Calculated properties

Ti$_{2}$NdNaO$_{6}$ (space group No. 11) / DFT-r2SCAN / atomic volume 11.3 Å³ per atom
OsLa$_{2}$SiAs (space group No. 129) / DFT-r2SCAN / largest local moment 0.09 μB / net magnetization 0.03 T / abs(P(E$_{F}$)) 15 %
4-coordinated vacancy neighboring one dopant atom in Mg-doped polar HfO$_{2}$ for Δμ(O) = −3 eV / VASP (PBEsol, Makov-Payne) / thermodynamic trap depth for the first electron 1.32 eV / optical depth of the first trapped electron 2.45 eV / correlation energy U of the defect center 0.242 eV
Pb$_{2}$Li$_{5}$Cl$_{13}$ (space group No. 2), gap: HSE06, wavelength: 589, thickness: 500 / HSE06 (with r²SCAN's spin-orbit coupling added) / theoretical band gap in the presence of spin-orbit coupling 2.41 eV / theoretical difference between the minimum direct and fundamental band gaps including spin–orbit coupling 0.02 eV
Ga$_{2}$NiLa (space group No. 65) / DFT-r2SCAN / atomic volume 19.8 Å³ per atom
(0001)-oriented CdHg$_{2}$Cl$_{6}$ surface (space group No. 162) / r²SCAN+rVV10 / surface formation energy 0.11 J/m²
Ni$_{3}$MgB$_{2}$ (space group No. 180) / DFT-r2SCAN / calculated density 6.26 g/cm³ / decomposition energy ΔE$_{d}$ (compound minus competing phases) -118 meV/atom / energy of cohesion 5.07 eV per atom / DOS(E$_{F}$) 0.21 per eV per atom
TlPd$_{3}$ (space group No. 225) / DFT-r2SCAN / calculated density 13.11 g/cm³ / energy of cohesion 3.81 eV per atom / DOS(E$_{F}$) 0.406 per eV per atom
(100)-oriented BeIr$_{2}$Si surface (space group No. 225) / DFT-PBE / surface formation energy 1.80 J/m²
Pd$_{2}$SrP$_{2}$ (space group No. 139) / DFT-PBE / magnetic moment per atom 0.00 μB/atom
TlBiP$_{2}$O$_{8}$ (space group No. 6) / DFT-HSE06 / theoretical minimum direct band gap 2.80 eV
YFe2Ge2 (space group I4/mmm), (001) surface / learned potential, on a structure that it relaxed and DFT didn't / E$_{ads}$(O) (MLIP relaxation and energy) -1.46 eV